Simulation summary

Calculations on a (110) slab of orthorhombic V3SiC (Cmcm, orthorhombic) (8.6 Å thick film) with r2SCAN+rVV10 yield an E_surf of 3.35 J m⁻². With EV93, we obtain for Hg substituting for Tl in RbTlI2 (R3m) (1 in 7) a net spin magnetisation per cell of 0.998 Bohr magnetons and a largest local spin magnetic moment μ_spin of 0.358 Bohr magnetons. With HSEsol+SOC, we obtain for a (001)-oriented slab of HfNb6Mo2 (roughly 9 angstroms thick, using the ordered phase's crystallographic axes, outermost niobium atoms replaced by tantalum) a density of electronic states g(E) within roughly 0.2 eV on either side of the Fermi level of 0.698 states/eV per atom. With PBEsol, we obtain for La3ZnAl3Si2 (P-62m) a ΔHf of -0.56 eV/atom. Calculations on P on the O site (next to 2 Pt and 1 Ti) in tetragonal TiPtO4 (I41md, tetragonal) (site fraction 1/24) with r2SCAN yield a net spin magnetisation per cell of 1 Bohr magnetons and a largest local spin magnetic moment μ_spin of 0.369 Bohr magnetons. With N12, we obtain for a neutral Sc vacancy in ScZrRh6 (P4/mmm) (32-atom cell) a density of electronic states g(E) within roughly 0.4 eV on either side of the Fermi level of 1.004 states/eV per atom. Calculations on a (010) slab of orthorhombic EuIrSn2 (Cmcm, orthorhombic) (16.5 Å thick film) with HSE06 (remark: doubtful: it includes the strain energy of another functional's geometry) yield an E_surf of 0.71 J m⁻². Calculations on As on the P site in rhombohedral Zr5P2S4 (R-3m, rhombohedral) (site fraction 1/6) with r2SCAN+D3(BJ) yield a density of electronic states g(E) within roughly 0.4 eV on either side of the Fermi level of 0.346 states/eV per atom. With SOGGA11, we obtain for Cl on the S site in rhombohedral Zr2PS2 (R-3m, rhombohedral) (site fraction 1/14) (remark: doubtful: it includes the strain energy of another functional's geometry) a substitution energy E_sub of -0.07 eV. With MACE-MPA-0 (machine-learned potential), we obtain for the (100) surface of TaNbSe8 (P422) (5.9 Å film) an E_surf of 0.06 J m⁻². With sX-LDA, we obtain for a (001) slab of orthorhombic SrPb2F6 (Immm, orthorhombic) (12.4 Å thick film) a computed band gap of 5.35 eV. With r2SCAN, we obtain for tetragonal Ti4CuGa5 (P4/m, tetragonal) a density of electronic states g(E) within roughly 0.2 eV on either side of the Fermi level of 0.568 states/eV per atom. Calculations on a (110) slab of cubic K2NaIrH6 (Fm-3m, cubic) (11.3 Å thick film) with LDA yield an electron affinity χ of 2.44 eV. Calculations on neutral antisite Pd on the Al sublattice in tetragonal Pd9Al2Bi (P4/mmm, tetragonal) (48-site supercell) with r2SCAN+D3(BJ)-ATM+SOC yield a density of electronic states g(E) within roughly 0.4 eV on either side of the Fermi level of 0.627 states/eV per atom. With vdW-DF-C09, we obtain for a (11-20) slab of trigonal SrAg2Te2 (P-3m1, trigonal) (11.6 Å thick film) an electron affinity χ of 3.09 eV. With OFR2, we obtain for Pd on the Si site in hexagonal Co3Si (P63/mmc, hexagonal) (site fraction 1/6) a near-EF spin polarization of -61.40 % and a largest local spin magnetic moment μ_spin of 1.394 Bohr magnetons.